We ran PET-OMat-S (machine-learned potential) on L10 NiCu (+0.5% uniaxial strain along [110]) and found that its V/N is 11.2 A^3/atom.
We ran GFN1-xTB (tight binding) on Co3NiSi8 [Cmmm, #65] (+2% biaxial strain in the (010) plane) and found that its V/N is 14.1 A^3/atom.